Simulation summary

When the gas-phase abstraction Al(CH3CH(CH3)O)(CH3)2 + O → Al(CH3CH(CH3)O)(CH2)(CH3) + OH is calculated with ωB97X-D3(BJ), the Hirshfeld partial charge on the Al atom of the first product is 0.58 e, the O-H bond length in the second product (bond formed by the reaction) is 0.98 Å, the O–H Mayer bond order in the second product (new bond) is 0.99 and the Hirshfeld charge at the O center of the second product is -0.17 e.